Computed values

Ni₂Si (Pnma), substitutional zinc impurity at the silicon site, rich limits from the elemental reference phases or the onset of spontaneous vacancy formation, neglecting secondary compound phases; RPBE on r2SCAN geometries (remark: not checked against measurements); solution energy of Zn under Ni-rich conditions, relative to bulk Zn -0.76 eV; solution energy of Zn under Si-rich conditions, relative to bulk Zn 0.78 eV
heavily Br-doped In₂O₃ (Ia-3) with 2.08% substitution on the O sublattice (9.5×10²⁰ cm⁻³), periodically doped with neutral impurities, r2SCAN cell parameters from before doping; r²SCAN (remark: not checked against measurements); SOC correction to E_F − E_C in a rigid-band model of the pristine host at equal electron density -0.001 eV